DFT results

## hexagonal Mo2Sc (P6_3/mmc)
linear response in r²SCAN results
electron-phonon mass enhancement parameter λ: 0.73

## SnSbSe3 (R3m)
linear response in PBEsol results
electron-phonon mass enhancement parameter λ: 1.04